First-principles data

compound, symmetry, functional, unit-cell parameter a [Å], c-axis length [Å], ρ_calc [g/cm³], avg. NN distance r_NN [Å]
Cu4SrP2, R-3m, DFT-r2SCAN, 4.033, 23.30, 6.128, 2.449
Pd5Co, P-62m, DFT-PBEsol, 4.693, 4.428, 11.62, 2.680